First-principles data

## KBCN (No. 9)
r²SCAN results
volume: 18.2 Å³/atom